{"formula": "amorphous Ge0.31As0.26P0.12Se0.31", "xc": "r2SCAN", "remark": "a learned potential made the glass", "DC dielectric constant": 15.9}
{"formula": "amorphous Hf75Nb25 oxide", "xc": "r2SCAN", "remark": "a learned potential made the glass", "DC dielectric constant": 20.4}
{"formula": "amorphous Al0.69Ge0.2Zr0.11O1.66", "xc": "r2SCAN", "remark": "a learned potential made the glass", "DC dielectric constant": 10.1}
{"formula": "amorphous Hf71Al21Ti8 oxide", "xc": "r2SCAN", "remark": "a learned potential made the glass", "DC dielectric constant": 17.1}
{"formula": "amorphous Ti0.56Ta0.34Te0.1O2.17", "xc": "r2SCAN", "remark": "a learned potential made the glass", "DC dielectric constant": 23.5}
{"formula": "amorphous Ta0.64Zr0.15Ba0.13Si0.08O2.19", "xc": "r2SCAN", "remark": "a learned potential made the glass", "DC dielectric constant": 16.0}
{"formula": "amorphous Ag0.24Si0.1Sb0.13Se0.53", "xc": "r2SCAN", "remark": "a learned potential made the glass", "DC dielectric constant": 19.2}
{"formula": "amorphous silicon barium oxynitride (Ba/(Si+Ba) = 0.25, N/(N+O) = 0.21)", "xc": "r2SCAN", "remark": "a learned potential made the glass", "DC dielectric constant": 7.88}
{"formula": "amorphous In0.7Al0.16Si0.14O1.57", "xc": "r2SCAN", "remark": "a learned potential made the glass", "DC dielectric constant": 14.8}
{"formula": "amorphous Hf0.73Ta0.27O2.13", "xc": "r2SCAN", "remark": "a learned potential made the glass", "DC dielectric constant": 20.1}
{"formula": "amorphous Ti0.6Zr0.25Al0.15O1.93", "xc": "r2SCAN", "remark": "a learned potential made the glass", "DC dielectric constant": 26.3}
{"formula": "amorphous In0.5Sn0.4Ga0.1Ox", "xc": "r2SCAN", "remark": "a learned potential made the glass", "DC dielectric constant": 15.3}
{"formula": "amorphous hafnium silicon lanthanum oxynitride (Si/(Hf+Si+La) = 0.35, La/(Hf+Si+La) = 0.11, N/(N+O) = 0.5)", "xc": "r2SCAN", "remark": "a learned potential made the glass", "DC dielectric constant": 18.2}
{"formula": "amorphous Hf0.39Ti0.38Al0.23O1.89", "xc": "r2SCAN", "remark": "a learned potential made the glass", "DC dielectric constant": 19.6}
{"formula": "amorphous Al0.5Ti0.5O1.75", "xc": "r2SCAN", "remark": "a learned potential made the glass", "DC dielectric constant": 18.1}
{"formula": "amorphous Si55Al40B5 oxynitride with 42% N", "xc": "r2SCAN", "remark": "a learned potential made the glass", "DC dielectric constant": 7.36}
{"formula": "amorphous La0.5Ba0.38Nb0.12O1.43", "xc": "r2SCAN", "remark": "a learned potential made the glass", "DC dielectric constant": 20.1}
{"formula": "amorphous In44Sn29Hf22Zn5 oxide", "xc": "r2SCAN", "remark": "a learned potential made the glass", "DC dielectric constant": 15.9}
{"formula": "amorphous Zr0.35Te0.65O2", "xc": "r2SCAN", "remark": "a learned potential made the glass", "DC dielectric constant": 18.4}
{"formula": "amorphous Si0.7B0.24Sr0.06O1.82", "xc": "r2SCAN", "remark": "a learned potential made the glass", "DC dielectric constant": 4.18}
{"formula": "amorphous Ge36As15Se44S5", "xc": "r2SCAN", "remark": "a learned potential made the glass", "DC dielectric constant": 14.0}
{"formula": "amorphous Ge30Te45Se25", "xc": "r2SCAN", "remark": "a learned potential made the glass", "DC dielectric constant": 18.2}
{"formula": "amorphous Si0.67Mg0.28Al0.05O1.7", "xc": "r2SCAN", "remark": "a learned potential made the glass", "DC dielectric constant": 5.66}
{"formula": "amorphous Ge40Ga16Te44", "xc": "r2SCAN", "remark": "a learned potential made the glass", "DC dielectric constant": 24.2}
{"formula": "amorphous Sn0.62Si0.29In0.09O1.96", "xc": "r2SCAN", "remark": "a learned potential made the glass", "DC dielectric constant": 11.8}
{"formula": "amorphous Ge0.15Se0.85", "xc": "r2SCAN", "remark": "a learned potential made the glass", "DC dielectric constant": 8.30}
{"formula": "amorphous Ge0.34As0.08Te0.58", "xc": "r2SCAN", "remark": "a learned potential made the glass", "DC dielectric constant": 30.8}
{"formula": "amorphous Sn0.49In0.35Ge0.16O1.82", "xc": "r2SCAN", "remark": "a learned potential made the glass", "DC dielectric constant": 14.0}
{"formula": "amorphous Al0.81Zr0.19O1.59", "xc": "r2SCAN", "remark": "a learned potential made the glass", "DC dielectric constant": 12.5}
{"formula": "amorphous As0.31Sb0.29Se0.4", "xc": "r2SCAN", "remark": "a learned potential made the glass", "DC dielectric constant": 22.1}
{"formula": "amorphous Ge25Ti12Al7Te56 oxide", "xc": "r2SCAN", "remark": "a learned potential made the glass", "DC dielectric constant": 17.3}
{"formula": "amorphous hafnium aluminum oxynitride (Al/(Hf+Al) = 0.29, N/(N+O) = 0.33)", "xc": "r2SCAN", "remark": "a learned potential made the glass", "DC dielectric constant": 24.3}